When the (011) surface of Rh13Pt3 [Amm2] is calculated with r2SCAN meta-GGA, the surface energy is 2.48 J m-2. When the (321) facet of La$_{4}$As$_{3}$ [No. 220] is calculated with DFT (PBEsol), the surface energy is 1.02 J m-2. When the (21-30) facet of CaPd$_{4}$Ga$_{6}$ [No. 187] is calculated with r2SCAN meta-GGA, the surface energy is 1.05 J m-2. When the (110) facet of Hf$_{3}$Zr$_{2}$Si$_{4}$ [No. 14] is calculated with r2SCAN meta-GGA, the surface energy is 2.10 J m-2. We ran r2SCAN meta-GGA on the (30-31) facet of GdNi$_{5}$ [No. 191] and found that its surface energy is 2.07 J m-2. When the (01-15) surface of Y3Se2 [R-3m] is calculated with r2SCAN meta-GGA, the surface energy is 0.62 J m-2. When the (102) facet of SrCu$_{2}$Ge$_{2}$ [No. 139] is calculated with r2SCAN meta-GGA, the surface energy is 0.94 J m-2. We ran r2SCAN+rVV10 on the (103) facet of chalcopyrite CdSnAs$_{2}$ and found that its surface energy is 0.72 J m-2.